DFT results

According to DFT-PBEsol, the As$_{\mathrm{Sb}}$ defect in Hf$_{3}$Zr$_{3}$AuSb$_{2}$ (No. 157) (1 in 6) has a density of states within about 0.4 eV of the Fermi level of 0.634 states/eV per atom.

According to DFT-r2SCAN, a neutral O vacancy (site 1 of 2) in Ba2CaRuO6 (I4/m) (30-atom cell) (remark: not the ground state) has a density of states within about 0.4 eV of the Fermi level of 0.430 states/eV per atom, a spin polarisation near the Fermi level of 36.83 %, a net spin moment of the cell of 5.562 μB and a largest spin moment on one atom of 1.891 μB.

According to DFT-HSE06, TiNb$_{2}$WC$_{2}$ (No. 6) has a density of states within about 0.4 eV of the Fermi level of 0.307 states/eV per atom.

At the rev-vdW-DF2 level, the In$_{\mathrm{Mo}}$ defect (site 2 of 2) in ZrMo$_{3}$S$_{8}$ (No. 187) (1 in 9) shows a density of states within about 0.4 eV of the Fermi level of 0.277 states/eV per atom.

According to DFT-HSE06, BaAuGa (P213) has a density of states within about 0.4 eV of the Fermi level of 0.301 states/eV per atom.

According to DFT-HSE06, Ni$_{2}$AgZnF$_{8}$ (No. 65) (remark: not the ground state) has a density of states within about 0.4 eV of the Fermi level of 0.000 states/eV per atom and a largest spin moment on one atom of 1.782 μB.

According to DFT-r2SCAN, the Mn$_{\mathrm{Ni}}$ defect (next to 6 Fe and 6 Ni) in Fe$_{2}$Ni$_{7}$ (No. 162) (1 in 21) has a density of states within about 0.4 eV of the Fermi level of 0.882 states/eV per atom, a spin polarisation near the Fermi level of -66.57 %, a net spin moment of the cell of 34.84 μB and a largest spin moment on one atom of 3.471 μB.

According to OFR2, the Rh$_{\mathrm{Ag}}$ defect in face-centered cubic Ag (1 in 27) (remark: doubtful) has a density of states within about 0.4 eV of the Fermi level of 0.270 states/eV per atom.

According to DFT-PBEsol, the Y$_{\mathrm{Mg}}$ (q = 0) defect in MgYCu$_{4}$ (No. 216) (24-atom cell) has a density of states within about 0.4 eV of the Fermi level of 0.552 states/eV per atom.

According to DFT-PBEsol, a neutral Ag vacancy (next to 4 Ag and 8 Au) in Au7Ag5 (C2/m) (36-atom cell) has a density of states within about 0.4 eV of the Fermi level of 0.274 states/eV per atom.

According to r2SCAN+SOC, the Nb$_{\mathrm{Si}}$ defect in Ta$_{2}$Si (No. 140) (1 in 8) has a density of states within about 0.4 eV of the Fermi level of 0.658 states/eV per atom.

According to DFT-r2SCAN, the Al$_{\mathrm{Co}}$ defect in CoAuSn$_{6}$ (No. 148) (1 in 4) has a density of states within about 0.4 eV of the Fermi level of 0.439 states/eV per atom.

At the DFT-r2SCAN level, a neutral Ni-on-Nb antisite in Nb6NiAu (Pm-3) (32-atom cell) shows a density of states within about 0.4 eV of the Fermi level of 1.067 states/eV per atom.

At the DFT (LDA) level, the S$_{\mathrm{Se}}$ defect (next to 3 Pd) in PtPd$_{2}$Te$_{4}$Se$_{2}$ (No. 8) (1 in 6) (remark: doubtful: the average over energy may be far from the value at the Fermi level itself, and can even change the other way) shows a density of states within about 0.4 eV of the Fermi level of 0.411 states/eV per atom.

According to SOGGA, the Vac$_{\mathrm{Y}}$ (q = 0) defect in YMnAlS$_{4}$ (No. 74) (28-atom cell) (remark: not the ground state) has a density of states within about 0.4 eV of the Fermi level of 0.259 states/eV per atom, a spin polarisation near the Fermi level of 76.63 %, a net spin moment of the cell of 16.82 μB and a largest spin moment on one atom of 3.816 μB.

According to DFT-HSE06, LaRhNiAl$_{2}$ (No. 67) has a density of states within about 0.4 eV of the Fermi level of 0.468 states/eV per atom.